First-principles data

| compound | system | theory | remark | log10 of the reactive sticking probability at 300 °C, assuming no blocking by the layer |
|---|---|---|---|---|
| the reaction NH3* → NH2* + H* on Ru(0001) precovered with 2.9 PF3 per nm² | 1.02 nm² cell | harmonic transition-state theory on rev-vdW-DF2 | this method missed its lab check on clean surfaces' barriers; any barrier to entering the layer is left out | -1.6 |
| the reaction CH3OH* → CH2OH* + H* on Ir(211) precovered with 1.6 (EtCp) per nm² | 1.82 nm² cell | harmonic transition-state theory on rev-vdW-DF2 | this method missed its lab check on clean surfaces' barriers; the barrier may be too high, as the path starts above the reactants' lowest state; any barrier to entering the layer is left out | -0.7 |
| reaction Rh(EtCp)(cod)* → Rh(cyclo[C(CHCH3)CHCHCHCH])(cod)* + H* on Rh(111) precovered with 7.6 O per nm² | 1.57 nm² cell, cod: 1,5-cyclooctadiene | harmonic transition-state theory on optB88-vdW//rev-vdW-DF2 | the same calculation in rev-vdW-DF2 missed its lab check on clean surfaces' barriers; the layer has a lower arrangement that the search missed; the layer rearranges into a higher form than its reference, and a lower one may exist; the search may have missed a lower arrangement of the layer; any barrier to entering the layer is left out; may be too fast, as any rise to the separated fragments isn't counted | -0.3 |
| CH3OH(ad) → CH2OH(ad) + H(ad) on EtCp/Mo(110) (EtCp precoverage 2.3 × 10¹⁴ cm⁻²) | 1.75 nm² cell | harmonic transition-state theory on RPBE//rev-vdW-DF2 | any barrier to entering the layer is left out | -14.3 |